Simulation summary

Crystal & Case & Functional & Remark & ΔE$_{FS}$ of an interstitial solute, bulk MoSi$_{2}$ site to MoSi$_{2}$ fracture surface (negative if bound) [eV] \\
\hline
B interstitial at the coincidence interface between tetragonal MoSi$_{2}$(110) and Ta-terminated TaN(0001) (WC structure) & one impurity atom per 0.71 nm², near-coincidence match of 4:9 surface cells, in-plane rotation 0.1°, misfit accommodated by straining TaN 2.8% and 2.5% & r²SCAN & not checked against measurements; an idealized interface, with no sites tried inside the TaN; the host has moments that may be an artifact; the conductor would break within itself first & -1.54 \\
interstitial B at the metastable form of the coincidence interface of tetragonal MoSi2(110) with O-terminated α-quartz SiO2(0001) & one impurity atom per 1.59 nm², near-coincidence match of 9:7 surface cells, in-plane rotation 19°, misfit accommodated by straining SiO$_{2}$ 4.4% and 4% & r²SCAN & not checked against measurements; an idealized interface, with no sites tried inside the SiO2; the partner has distorted; the clean interface may be only metastable; the host has moments that may be an artifact; the conductor would break within itself first; the fracture surfaces are metastable; the bare oxygen-rich face may have a lower form & -2.40 \\